CdAl2S2O2 [Imma] by LDA (remark: doubtful: it includes the strain energy of another functional's geometry) -> formation energy from the elements -1.7 eV/atom
chromium niobium oxide CrNbO4 [I-4m2] by LDA -> magnetic moment 0.5 μB per atom
niobium nickel silicide NbNiSi [P42/mmc], (101) face, 13.2 Å thin film by LDA -> vacuum work function 3.8 eV
wurtzite HgSe, (11-20) face, 6.5 Å thin film by PET-OMAD-S (machine-learned potential) -> surface formation energy 0.2 J/m2